## anatase TiO2(001) fluorinated with 4.7 terminal F nm⁻², etch step *TiF + HCl(g) → *TiF-Cl + H (on 1 O) (HCl splitting its H-Cl bond), 1.28 nm² cell
r2SCAN+rVV10 results
remark: the saddle covers only a later part of the step
Bader charge of the reacting Ti atom in the activated complex: 2.37 e
Bader charge of the reacting O atom in the activated complex: -1.17 e
Bader charge of the reacting Cl atom in the activated complex: -0.44 e
Bader charge of the reacting H atom in the activated complex: 0.45 e

## clean (111) surface of Au, reaction Ti(NMe2)4 → Ti(NMe2)3* + NMe2* (dissociative adsorption), 1.16 nm² cell
r2SCAN+rVV10 results
net charge of the reacting Ti atom from Bader analysis of the transition state: 2.00 e
net charge of the reacting N atom from Bader analysis of the transition state: -0.98 e